Simulation summary

We ran vdW-DF2 on SiH3(NiPr2) adsorbed on Ru(0001), with a quarter layer of O in hcp hollows (2×2) (coverage 0.99 per nm², intact) (remark: at best metastable, as a reacted form is lower in r2SCAN+rVV10) and found that its shortest bond from adsorbate H to surface Ru is 1.87 Å.